Simulation summary

rev-vdW-DF2//r²SCAN+rVV10 run on bare Ru(0001), inhibitor layer of C6H6 (bound by C6H6 → C6H6*), 1.57 nm² cell (remark: r2SCAN+rVV10 missed its lab check on layers' densities and losses) finished: reaction energy per added molecule (from 0 to 0.6 per nm²) = -2.46 eV, reaction energy per added molecule (from 0.6 to 1.3 per nm²) = -2.18 eV, reaction energy per added molecule (from 1.3 to 1.9 per nm²) = -1.92 eV, reaction energy per added molecule (from 1.9 to 2.5 per nm²) = -1.62 eV
rev-vdW-DF2 run on bare Cu(111), ordered monolayer of the carboxylic acid C11H5F17O2 (R-COOH → RCOO* + ½ H2, R = 1H,1H,2H,2H-perfluorodecyl) (remark: not checked against measurements; a small difference, which magnifies errors) finished: reaction energy per added molecule (on going from 2.60 to 3.04 per nm², negative if favourable) = -2.0 eV, reaction energy per added molecule (on going from 3.04 to 3.64 per nm², negative if favourable) = -1.4 eV
r²SCAN+rVV10 on rev-vdW-DF2 geometries run on clean monoclinic HfO2(-111), ordered monolayer of the sulfonic acid C6H6O3S (R-SO3H → RSO3* + H*, R = phenyl, H* on a surface anion) (remark: not checked against measurements; a small difference, which magnifies errors) finished: reaction energy per added molecule (on going from 2.29 to 4.58 per nm², negative if favourable) = -1.9 eV
ωB97M-V//r²SCAN+rVV10 run on amorphous SiO2 with 4.1 OH per nm², inhibitor layer of 3-hexyne (bound by hexyne + H* → C6H11*), 1.45 nm² cell (remark: r2SCAN+rVV10 missed its lab check on layers' densities and losses; one patch of a glass that a learned potential made; the slab has a lower form; this layer may not form) finished: reaction energy per added molecule (from 0 to 0.7 per nm²) = -1.64 eV, reaction energy per added molecule (from 0.7 to 1.4 per nm²) = -1.46 eV, reaction energy per added molecule (from 1.4 to 2.1 per nm²) = -1.53 eV, reaction energy per added molecule (from 2.1 to 2.8 per nm²) = -1.42 eV, reaction energy per added molecule (from 2.8 to 3.4 per nm²) = -1.24 eV, reaction energy per added molecule (from 3.4 to 4.1 per nm²) = -0.50 eV
BEEF-vdW on rev-vdW-DF2 geometries run on clean (0001) facet of α-phase Al2O3, ordered monolayer of the phosphonic acid C12H24F3O3P (R-PO(OH)2 → RPO3H* + H*, R = 12,12,12-trifluorododecyl, H* on a surface anion) (remark: not checked against measurements; a small difference, which magnifies errors; at one density or more, includes a rearrangement of the surface; at one density or more, protons moved, so the layer isn't quite the equation's product) finished: reaction energy per added molecule (on going from 3.41 to 3.83 per nm², negative if favourable) = -2.1 eV
r²SCAN+rVV10 on rev-vdW-DF2 geometries run on clean molybdenum (110) surface, ordered monolayer of the carboxylic acid C3H6O2 (R-COOH → RCOO* + ½ H2, R = ethyl) (remark: not checked against measurements; a small difference, which magnifies errors; at one density or more, a carboxylate has bent over, and binds through its carbon too) finished: reaction energy per added molecule (on going from 3.58 to 4.09 per nm², negative if favourable) = -2.1 eV, reaction energy per added molecule (on going from 4.09 to 4.77 per nm², negative if favourable) = -2.7 eV
optB88-vdW on rev-vdW-DF2 geometries run on clean tungsten (110) surface, ordered monolayer of the thiol C10H5F17S (R-SH → RS* + ½ H2, R = 1H,1H,2H,2H-perfluorodecyl) (remark: not checked against measurements; a small difference, which magnifies errors) finished: reaction energy per added molecule (on going from 2.36 to 2.83 per nm², negative if favourable) = -3.1 eV, reaction energy per added molecule (on going from 2.83 to 3.54 per nm², negative if favourable) = -3.6 eV
RPBE//r²SCAN+rVV10 run on clean TiN(100), inhibitor layer of diethyl sulfide (bound by Et2S → C2H5S* + C2H5*), 1.78 nm² periodic slab model (remark: r2SCAN+rVV10 missed its lab check on layers' densities and losses; its electronic state is in doubt) finished: reaction energy per added molecule (from 2.2 to 2.8 per nm²) = 1.26 eV